Compound; Method; Conduction-band edge of GaSb0.5As0.5 above that of Ga0.5In0.5As [eV]; Valence-band edge of Ga0.5In0.5As above that of GaSb0.5As0.5 [eV]; Theoretical energy gap of Ga0.5In0.5As [eV]; Theoretical energy gap of GaSb0.5As0.5 [eV]
interface of Ga0.5In0.5As with GaSb0.5As0.5 grown on InP(001); HSE06 + SOC; 0.447; -0.357; 0.652; 0.741